Calculated properties

According to r²SCAN+SOC, Mg<sub>Ca</sub> in triclinic CaGe<sub>2</sub>O<sub>5</sub> in P-1, No. 2 (1 out of 4) (remark: doubtful: it includes the strain energy of another functional's geometry) has a substitution energy E<sub>sub</sub> of 1.67 eV.
At the r²SCAN+rVV10 level, a neutral O vacancy (site 3 of 3) in a sheet of MnTeMoO6 (36-atom cell) (remark: doubtful) shows an IP of 5.93 eV.
According to DFT-r2SCAN, neutral Te<sub>Ti</sub> in monoclinic TiCsTe<sub>2</sub> in C2/c, No. 15 (calculated in a cell of 32 atoms) has an average outward displacement of the defect's nearest neighbors of 0.277 Å and a largest displacement of a host atom of 0.841 Å.
At the DFT-PBEsol level, Cd<sub>Ti</sub> in rhombohedral TiBaO<sub>3</sub> in R3m, No. 160 (1 out of 7) shows a total spin magnetic moment of the cell of 2 μB and a largest on-site spin moment of 0.112 μB.
According to DFT-r2SCAN, triclinic K<sub>2</sub>B<sub>4</sub>BiPO<sub>12</sub> in P-1, No. 2 has an effective mass of electrons of 1.73 mₑ.
At the DFT-HSE06 level, hcp Al(10-11) surface in P6<sub>3</sub>/mmc, No. 194 (10.9 Å thin film) shows a calculated band gap of 0.00 eV. In the lab, bulk Al (Fm-3m) shows a band gap of 0 eV (a metal, no gap).
At the DFT-HSE06 level, neutral V<sub>Se</sub> in tetragonal SnZn<sub>2</sub>Se<sub>4</sub> in I-42m, No. 121 (35-atom simulation cell, with respect to the elemental phases) shows an energy of formation of 1.83 eV.
According to MS-PBEl, Sc3Te2S2 in C2/m has a mean density of states in a window of roughly ±0.2 eV centred on E<sub>F</sub> of 0.299 states/eV per atom.
According to DFT-PBEsol, tetragonal Cu<sub>8</sub>Pd(100) surface in I4/mmm, No. 139 (3.8 Å thin film) (remark: doubtful: the k-mesh, or the interpolation on it, may be too coarse) has a work function φ of 4.54 eV.
At the DFT-r2SCAN level, the (0001) surface of HfPd3 in R-3m (11.5 Å film) shows a γ<sub>surf</sub> of 1.67 J/m2.
At the r²SCAN+D3(BJ)+SOC level, hexagonal RuMoGe(11-20) surface in P-6m2, No. 187 (8.4 Å thin film) shows a work function φ of 4.65 eV.
According to DFT-PBEsol, trigonal PtIrBaS<sub>6</sub> in P312, No. 149 has an E<sub>form</sub> of -0.53 eV per atom.
At the OFR2 level, neutral Mo<sub>Ti</sub> (12-fold site) in orthorhombic Mo<sub>2</sub>WTi<sub>3</sub>B<sub>4</sub> in Amm2, No. 38 (30-atom simulation cell, with respect to the elemental phases) (remark: doubtful: it includes the strain energy of another functional's geometry) shows an energy of formation of 0.56 eV.
At the SOGGA level, La2CoCrO6 in R-3 shows a largest on-site spin moment of 2.487 μB.
At the DFT (LDA) level, monoclinic Al<sub>2</sub>Ag<sub>2</sub>S<sub>3</sub>Se in C2, No. 5 shows a calculated largest energy gap near the Fermi level of 1.576 eV and a calculated energy separation between the highest filled and lowest empty states of 1.576 eV.
According to DFT-HSE06, Cd<sub>Ge</sub> in hexagonal Ti<sub>5</sub>Ge<sub>3</sub> in P6<sub>3</sub>/mcm, No. 193 (1 out of 12) has a substitution energy E<sub>sub</sub> of 2.92 eV.
According to DFT-HSE06, As substituting for Te in Na3TeF in R-3m (1 in 7) has a calculated largest energy gap near the Fermi level of 1.726 eV, a calculated energy separation between the highest filled and lowest empty states of 0.999 eV, a total spin magnetic moment of the cell of 1 μB and a largest on-site spin moment of 0.320 μB.
According to SevenNet-l3i5 (machine-learned potential), neutral V<sub>Se</sub> in trigonal Ba<sub>3</sub>SSe<sub>2</sub> in P-3m1, No. 164 (24-atom simulation cell, with respect to the elemental phases) has an energy of formation of 3.02 eV.
According to HISS, the (001) surface of pyrite-type GeN2 in Pa-3 (9.4 Å film) has a calculated lowest direct bandgap of 3.433 eV.
At the DFT-PBEsol level, a (110) film of ordered In<sub>0.5</sub>Ga<sub>0.5</sub>As (film thickness ~8 Å) shows a cell parameter a of 7.170 Å, a length of lattice vector b of 7.170 Å, a mean NN distance of 2.485 Å and a vertical height h between the lowest and highest atoms of 6.942 Å.
At the DFT-r2SCAN level, monoclinic Ni<sub>6</sub>Ru<sub>8</sub>IrCu in C2/m, No. 12 shows an average distance between Cu and its 12 nearest neighbours of 2.602 Å and an average distance between Ir and its 12 nearest neighbours of 2.600 Å.
According to DFT-PBEsol, a neutral H vacancy (next to 1 S) in Cs2H2SSe in P1 (36-atom cell) (remark: doubtful: differences from other cells or methods may come from unequal k-meshes, smearings or other settings) has a largest on-site spin moment of 0.577 μB.
According to HISS, Hf<sub>Nb</sub> in trigonal Nb<sub>2</sub>Ta<sub>6</sub>Ti in P-3m1, No. 164 (1 out of 8) has a mean density of states in a window of roughly ±0.4 eV centred on E<sub>F</sub> of 0.992 states/eV per atom.
At the optPBE-vdW level, Te<sub>As</sub> in tetragonal BaGe<sub>2</sub>As<sub>2</sub> in P4<sub>2</sub>mc, No. 105 (1 out of 16) (remark: doubtful: it includes the strain energy of another functional's geometry) shows a substitution energy E<sub>sub</sub> of 0.22 eV.
At the DFT-HSE06 level, neutral Sc<sub>i</sub> in orthorhombic In<sub>2</sub>ScS<sub>4</sub> in Imma, No. 74 (28-atom simulation cell, with respect to the elemental phases) (remark: doubtful: it includes the strain energy of another functional's geometry) shows an energy of formation of -2.85 eV.
At the DFT-PBEsol level, Cd<sub>Ca</sub> in tetragonal PtZnCaGe<sub>2</sub> in I-4m2, No. 119 (1 out of 5) shows a mean density of states in a window of roughly ±0.4 eV centred on E<sub>F</sub> of 0.337 states/eV per atom.
At the DD-r²SCANH level, tetragonal Cd<sub>4</sub>S<sub>2</sub>TeSe in I-4, No. 82 shows a calculated band gap of 1.84 eV.
At the DFT-PBEsol level, neutral V<sub>Br</sub> in a sheet of Mn<sub>2</sub>CdBr<sub>6</sub> (calculated in a cell of 36 atoms) shows a vertical height h between the lowest and highest atoms of 3.192 Å, an average outward displacement of the defect's nearest neighbors of 0.335 Å and a largest displacement of a host atom of 0.357 Å.
According to SOGGA, BaZrPd2Sb2 in P-3m1 (remark: doubtful: it includes the strain energy of another functional's geometry) has an E<sub>form</sub> of -0.89 eV per atom.
According to DFT-r2SCAN, Zr<sub>Sc</sub> in cubic Al<sub>4</sub>ScLa in F-43m, No. 216 (1 out of 4) has a substitution energy E<sub>sub</sub> of 0.01 eV.
According to LC-ωPBE, monoclinic CuAuS<sub>4</sub> in P2/c, No. 13 has a calculated band gap of 5.24 eV.
At the DFT-r2SCAN level, tetragonal ZnAcAsO in P4/nmm, No. 129 shows a m<sub>h</sub>* (harmonic average over directions) of 0.346 mₑ.